Calculated properties

Ni4SiGe3 (Pm)
functional: TPSS
N(E) within ~0.2 eV of E$_{F}$: 0.307 states/eV per atom

hexagonal HfSeTe (P-6m2)
functional: PBE+D3(BJ)
volume: 26.4 Å^3/atom

tetragonal CsRbNaScF$_{6}$ (P4/nmm)
functional: rev-vdW-DF2
E$_{form}$: -3.43 eV per atom

orthorhombic MgZnSn$_{4}$O$_{10}$ (Amm2)
functional: rigid-ion Morse (force field)
bulk elastic modulus: 148 GPa